Simulation summary

* ZnHgSSe (R3m), neutral missing Hg atom, 28-atom supercell: DFT (PBEsol) (remark: doubtful) total spin moment m_s of the cell 0.478 Bohr magnetons, largest on-site spin moment 0.039 Bohr magnetons
* FeMgF₄ (Cmmm), neutral missing Fe atom, 24-atom supercell: DFT (PBEsol) total spin moment m_s of the cell 14 Bohr magnetons, largest on-site spin moment 4.058 Bohr magnetons